formula  symmetry  system  theory  remark  result
SnCuSr  #194  -  vdW-DF-C09  doubtful: it relaxed to a cell whose proportions differ from the given one's by over 8%  density of states within about 0.2 eV of the Fermi level 0.874 states/eV per atom; shear modulus (Hill average) 24.00 GPa; Young's modulus (Hill average) 61.36 GPa; elastic constant C11 104.0 GPa; elastic constant C12 38.97 GPa; elastic constant C13 39.04 GPa
Ca3STe2  #164  -  PBEsol  -  elastic Debye temperature 293.1 K
BaGeAs2O8  #12  (001) plane strained biaxially by -0.8%  PBEsol  -  volume 14 Å³/atom
cubic perovskite FeBaO3  -  -2.4% uniaxial deformation along [111]  SCAN  -  density of states within about 0.2 eV of the Fermi level 0.141 states/eV per atom; spin polarisation near the Fermi level 53.07 %; largest spin moment on one atom 3.431 μB
Re4Fe2PtCo3  P4mm  -  HSE06  -  density of states within about 0.2 eV of the Fermi level 0.484 states/eV per atom; spin polarisation near the Fermi level 9.05 %; largest spin moment on one atom 3.007 μB
SiSe2  #14  -1% uniaxial deformation along [010]  PBE0-1/3  -  calculated smallest direct gap 4.512 eV
Ni3Nb2Si4  #164  -  PBEsol  -  calculated band gap 0.0 eV
Ta2MgB6  #191  -  r²SCAN  -  energy of formation -0.6 eV/atom
AgCuC8N6  #8  -  r²SCAN0  -  calculated smallest direct gap 5.137 eV
TaMoIr2Co4  Cmmm  -  v2-sregTM  -  density of states within about 0.2 eV of the Fermi level 0.577 states/eV per atom; spin polarisation near the Fermi level 6.23 %; largest spin moment on one atom 0.546 μB
LaHI2  #194  -  HSE06+BSE  -  refractive index at 589 nm with excitons 2.479
Ti3Rh2Ni  #164  -  r²SCAN  -  energy of formation -0.6 eV/atom